First-principles data

When LaBa2SbO6 [R-3] is calculated with r2SCAN, the net magnetic moment is 0.00 μB/atom.
When Rb2Au2Cd [Immm] is calculated with r2SCAN, the lowest plasma frequency of any direction is 2.82 eV, the highest plasma frequency of any direction is 5.65 eV, the root-mean-square Fermi velocity is 8.52 10⁵ m/s, the resistivity times mean free path is 19.7 10⁻¹⁶ Ω m², the resistivity times mean free path, along the best axis is 15.2 10⁻¹⁶ Ω m² and the resistivity times mean free path, along the worst axis is 43.6 10⁻¹⁶ Ω m².
We ran HSE06 on NaCaInSb2 [Cmc21] and found that its calculated band gap is 0.51 eV.
When Li4CaAs2 [P63/mmc] is calculated with r2SCAN, the calculated band gap is 1.21 eV.